| Compound | Space group | Case | Functional | Remark | 50% accumulation frequency of the lattice thermal conductivity [THz] | Mean free path below which phonons carry 50% of the heat [nm] |
|---|---|---|---|---|---|---|
| zinc-blende InAs | F-43m | Mo on In's site, charge +1, 2 unpaired electrons, no free-carrier scattering, 1e20 defects/cm³, 300 K, relaxation-time approximation | r2SCAN + T-matrix and Boltzmann transport | this method missed its lab check on dopants that give free carriers; the defect's scattering is probably a little low; leaves out scattering by the defect's spin or reorientation; the host's gap nearly or wholly closes in this functional | 1.0 | 380 |
| w-aluminum nitride | - | magnesium in an interstitial position (Mg_i), neutral defects, 1 × 10²⁰ cm⁻³, 300 K, RTA | PBEsol (partly with r2SCAN force constants) + T-matrix and Boltzmann transport | the same calculation in r2SCAN missed its lab check | 2.7 | 710 |
| 4H-silicon carbide | - | substitutional palladium impurity at the silicon site (Pd_Si), 4H polytype, Si(h) site, q = +2, no phonon-carrier scattering, defect concentration 1×10²⁰ cm⁻³, T = 300 K, RTA | HSE06 (partly with r2SCAN force constants) + T-matrix and Boltzmann transport | the same calculation in r2SCAN missed its lab check on dopants that give free carriers; the defect's scattering is probably a little low; from a small supercell, whose images affect the defect strongly | 2.6 | 1200 |
| α-alumina | - | substitutional arsenic impurity at the oxygen site (As_O), neutral charge state, 1 unpaired electron, defect concentration 1 × 10²⁰ cm⁻³, T = 300 K, RTA | PBEsol (partly with r2SCAN force constants) + T-matrix and Boltzmann transport | the same calculation in r2SCAN missed its lab check; leaves out scattering by the defect's spin or reorientation | 4.1 | 36 |
| rhombohedral indium gallium zinc oxide | R3m | substitutional manganese impurity at the zinc site (Mn_Zn), ordered structure, charge state +1, 4 unpaired electrons, phonon-carrier scattering neglected, defect concentration 1×10²⁰ cm⁻³, T = 300 K, RTA | PBEsol (partly with r2SCAN force constants) + T-matrix and Boltzmann transport | the same calculation in r2SCAN missed its lab check on dopants that give free carriers; the defect's scattering is probably a little low; leaves out scattering by the defect's spin or reorientation; the real, disordered material conducts heat much less well | 1.6 | 200 |
| zinc-blende GaAs | F-43m | interstitial Cr, charge +1, 5 unpaired electrons, no free-carrier scattering, 1e20 defects/cm³, 300 K, relaxation-time approximation | HSE06 (partly with r2SCAN force constants) + T-matrix and Boltzmann transport | the same calculation in r2SCAN missed its lab check on dopants that give free carriers; the defect's scattering is probably a little low; leaves out scattering by the defect's spin or reorientation | 1.4 | 250 |
| corundum-type gallium oxide | - | substitutional arsenic impurity at the oxygen site (As_O), BTE-RTA, T = 300 K, n_def = 1 × 10^20 cm^-3, charge q = +5, As relaxed into a vacancy–As_i-like complex, phonon–electron scattering omitted | r2SCAN + T-matrix and Boltzmann transport | this method missed its lab check on dopants that give free carriers; the defect's scattering is probably a little low; rough, as a distortion around the defect is nearly unstable | 2.6 | 22 |
| zinc-blende gallium antimonide | F-43m | magnesium in an interstitial position (Mg_i), BTE-RTA, T = 300 K, q = +2, n_def = 1e20 cm⁻³, carrier-phonon scattering not included | r2SCAN + T-matrix and Boltzmann transport | this method missed its lab check on dopants that give free carriers; the defect's scattering is probably a little low | 1.1 | 660 |
| cubic indium oxide | - | nickel in an interstitial position (Ni_i), charge state +2, 2 unpaired electrons, free-carrier scattering neglected, defect concentration 1 × 10²⁰ cm⁻³, T = 300 K, RTA | PBEsol (partly with r2SCAN force constants) + T-matrix and Boltzmann transport | the same calculation in r2SCAN missed its lab check on dopants that give free carriers; the defect's scattering is probably a little low; leaves out scattering by the defect's spin or reorientation | 1.2 | 150 |
| rutile tin dioxide | - | iron in an interstitial position (Fe_i), charge state +2, 4 unpaired electrons, free-carrier scattering neglected, defect concentration 1 × 10²⁰ cm⁻³, T = 300 K, RTA | PBEsol (partly with r2SCAN force constants) + T-matrix and Boltzmann transport | the same calculation in r2SCAN missed its lab check on dopants that give free carriers; the defect's scattering is probably a little low; leaves out scattering by the defect's spin or reorientation | 2.4 | 62 |
| cubic aluminum antimonide | - | substitutional hafnium impurity at the aluminum site (Hf_Al), BTE-RTA, T = 300 K, q = +1, n_def = 1e20 cm⁻³, carrier-phonon scattering not included | r2SCAN + T-matrix and Boltzmann transport | this method missed its lab check on dopants that give free carriers; the defect's scattering is probably a little low | 1.7 | 140 |
| zinc-blende ZnSe | F-43m | substitutional antimony impurity at the selenium site (Sb_Se), BTE-RTA, T = 300 K, q = -1, n_def = 1e20 cm⁻³, carrier-phonon scattering not included | PBEsol (partly with r2SCAN force constants) + T-matrix and Boltzmann transport | the same calculation in r2SCAN missed its lab check on dopants that give free carriers; the defect's scattering is probably a little low; the change in the bonds probably reaches beyond the atoms calculated | 1.2 | 180 |